non-crystalline SiTeS (atomic ratio Si:Te:S = 8:52:40) was studied in r2SCAN+rVV10 (remark: a learned potential made the glass), where its harmonic cV at 100 K equals 0.205 kJ/(kg K), its harmonic cV at 150 K equals 0.241 kJ/(kg K), its harmonic cV at 200 K equals 0.261 kJ/(kg K), its harmonic cV at 250 K equals 0.274 kJ/(kg K), its harmonic cV at 300 K equals 0.282 kJ/(kg K) and its harmonic cV at 400 K equals 0.292 kJ/(kg K).
non-crystalline GeSbTe (atomic ratio Ge:Sb:Te = 6:6:88) was studied in r2SCAN+rVV10 (remark: a learned potential made the glass; this method failed its lab check; its conductivities tend to be low), where its Allen–Feldman thermal conductivity κAF at T = 600 K equals 0.142 W/m·K.